DFT results

compound	space group	system	theory	remark	result
Pb₂SSe	R3̄m, rhombohedral	antimony at the selenium position (Sb_Se), 1 out of 7	SevenNet-0 (machine-learned potential)	-	substitution energy 1.39 eV
CaSn₃Te₄	Pm3̄m, cubic	-	PBEsol	doubtful	Debye temperature (elastic) 217.1 K
Pb₈TeSSe₆	P2/m, monoclinic	-	PBEsol	doubtful: it relaxed to a cell whose proportions differ from the given one's by over 8%	E_form -0.51 eV atom⁻¹
InAl₃AsSb₃	R3m, rhombohedral	cadmium at the indium position (Cd_In), 1 out of 4	vdW-DF2	-	calculated energy gap between occupied and unoccupied states 0.000 eV
GaAlSe₃	Cc, monoclinic	-	PBE	-	electron effective mass m* 0.19 m₀
SiO2	C2	Ga substituting for Si (site 3 of 3), 1 in 8	PBE	-	cell spin magnetic moment 1 μ_B; maximum spin magnetic moment on a single atom 0.159 μ_B
Cd2Hg3Se2Te3	Cm	(010) surface, 9.2 Å film	r2SCAN	-	EA 4.26 eV
TiNbAlC	P6̄m2, hexagonal	nitrogen at the carbon position (N_C), 25% N-doped	r2SCAN	-	length of lattice vector a 3.054 Å; length of lattice vector c 13.88 Å; avg. dopant–NN distance (6 neighbors) 2.138 Å; atomic volume change ΔΩ/Ω0 -0.973 %
YCl₃	C2/m, monoclinic	sheet, thickness 1 layer	HSE06@PBE	-	calculated bandgap energy 6.64 eV
Cs₂Y₂Hg₂Se₅S	Amm2, orthorhombic	-	MS2	doubtful: it includes the strain energy of another functional's geometry	E_form -1.38 eV atom⁻¹
Ba₃GaN₃	P6₃/m, hexagonal	-	PBEsol	-	mean atomic volume 22.3 Å^3/atom
CeTe₃	Cmcm, orthorhombic	sheet, thickness 1 layer	PBE+D3(BJ)	-	workfunction 4.58 eV